Within DFT (PBEsol), tetragonal FeRuAl2 (P4/mmm, #123) is found to have a density of 6.986 g/cm³, a mean distance to the nearest neighbour of 2.534 Å, a lattice constant a of 4.127 Å, a lattice constant c of 2.943 Å and a mean distance from Al to its 8 nearest neighbours of 2.534 Å.